Simulation summary

The reaction BuSH → SBu* + H* (by S-H scission; BuSH = butanethiol) on amorphous HfO2 with 6.7 OH per nm² (1.19 nm² cell, gas at 10 Pa) was studied in transition-state theory on ωB97M-V//r2SCAN+rVV10 (remark: r2SCAN+rVV10 missed its lab check on sticking probabilities; one patch of a glass that a learned potential made; with estimated vibrations), where its log10 k_fwd (k_fwd in s⁻¹, adsorbed reactant) at 250 °C equals 9.2.
Within transition-state theory on optB88-vdW//r2SCAN+rVV10, the reaction O-[C3H9Si]* + AlMe3 → O-AlMe2* + [C3H9Si]Me (AlMe3 = trimethylaluminium) at a full inhibitor layer of (dimethylamino)trimethylsilane (bound by SiMe3(NMe2) + H* → SiC3H9* + C2H7N; 2.7 per nm²) on amorphous Al2O3 surface with an OH density of 7.2 nm⁻² (1.11 nm² cell, gas at 10 Pa) (remark: not checked against measurements; one patch of a glass that a learned potential made; the slab has a lower form; with estimated vibrations) is found to have a log10 k_fwd (k_fwd in s⁻¹, adsorbed reactant) at 250 °C of -0.6.
Within transition-state theory on ωB97M-V//r2SCAN+rVV10, the reaction O-H* + AlCl3 → O-AlCl2* + HCl at a full inhibitor layer of (dimethylamino)trimethylsilane (bound by SiMe3(NMe2) + H* → SiC3H9* + C2H7N; 2.8 per nm²) on amorphous SiO2 surface with an OH density of 4.1 nm⁻² (1.45 nm² cell, gas at 10 Pa) (remark: not checked against measurements; one patch of a glass that a learned potential made; the slab has a lower form; with estimated vibrations) is found to have a log10 k_fwd (k_fwd in s⁻¹, adsorbed reactant) at 250 °C of 1.7.
The reaction RuO4 → RuO4* (in which the surface's Si-N bond parts) at a full inhibitor layer of butanoic acid (bound by nPrCOOH + NH2* → C4H7O2* + NH3; 4.3 per nm²), less one molecule per cell, on amorphous Si3N4 film surface with NH2 and NH site densities of 4.3 and 4.3 nm⁻², respectively (1.16 nm² cell, gas at 10 Pa) was studied in transition-state theory on optB88-vdW//r2SCAN+rVV10 (remark: not checked against measurements; from a constrained structure, not a true saddle; its edge-sharing tetrahedra may be unusually reactive; one patch of a glass that a learned potential made; other bonds change too; the slab has a lower form; with estimated vibrations), where its log10 k_fwd (k_fwd in s⁻¹, adsorbed reactant) at 250 °C equals -32.2.
The reaction AlMe3 → AlMe2* + Me* (AlMe3 = trimethylaluminium) at a full inhibitor layer of bis(dimethylamino)dimethylsilane (bound by SiMe2(NMe2)2 → SiC6H17N2* + ½ H2; 1.9 per nm²) on clean Ru(0001) surface (1.57 nm² cell, gas at 10 Pa) was studied in transition-state theory on rev-vdW-DF2//r2SCAN+rVV10 (remark: not checked against measurements; from a constrained structure, not a true saddle; the inhibitors move aside, over an unknown barrier; the top may be a constrained point on the way into the layer; with estimated vibrations), where its log10 k_fwd (k_fwd in s⁻¹, adsorbed reactant) at 250 °C equals 4.0.
The reaction AlEt3 → AlEt2* + Et* (AlEt3 = triethylaluminium) at a full inhibitor layer of butanethiol (bound by BuSH → C4H9S* + ½ H2; 5.9 per nm²) on clean Mo(110) surface (1.54 nm² cell, gas at 10 Pa) was studied in transition-state theory on optB88-vdW//r2SCAN+rVV10 (remark: not checked against measurements; a higher saddle may lie on the way; an unconfirmed saddle; the inhibitors move aside, over an unknown barrier; with estimated vibrations), where its log10 k_fwd (k_fwd in s⁻¹, adsorbed reactant) at 250 °C equals -22.5.
The reaction O-[C4H12NSi]* + TiCl4 → O-TiCl3* + [C4H12NSi]Cl* at a full inhibitor layer of bis(dimethylamino)dimethylsilane (bound by SiMe2(NMe2)2 + H* → SiC4H12N* + C2H7N; 2.0 per nm²), less one molecule per cell, on amorphous TiO2 surface with an OH density of 4.1 nm⁻² (1.46 nm² cell, gas at 10 Pa) was studied in transition-state theory on HSE06-D3(BJ)//r2SCAN+rVV10 (remark: not checked against measurements; one patch of a glass that a learned potential made; with estimated vibrations), where its log10 k_fwd (k_fwd in s⁻¹, adsorbed reactant) at 250 °C equals 2.8.
Within transition-state theory on optB88-vdW//r2SCAN+rVV10, the reaction HfCp(OMe)3 → Hf(C5H5)(OMe)2* + OMe* (HfCp(OMe)3 = (cyclopentadienyl)trimethoxohafnium) at a full inhibitor layer of acetic acid (bound by AcOH → C2H3O2* + ½ H2; 7.4 per nm²), less one molecule per cell, on clean W(110) surface (1.48 nm² cell, gas at 10 Pa) (remark: not checked against measurements; from a constrained structure, not a true saddle; the inhibitors move aside, over an unknown barrier; with estimated vibrations) is found to have a log10 k_fwd (k_fwd in s⁻¹, adsorbed reactant) at 250 °C of -26.7.